Calculated properties

[HISS] O-deficient site (V_O) with added N close to the a-SiO2/a-InGaZnO4 interface, 6.3 Å into the amorphous InGaZnO4 from interface 2 (remark: one site in one model; the glass itself may hold the carrier; includes a wider rearrangement of the stack; the same calculation in HSE06 missed its lab check): defect level (+2/-1) above EV of a-InGaZnO4 = 2.83 eV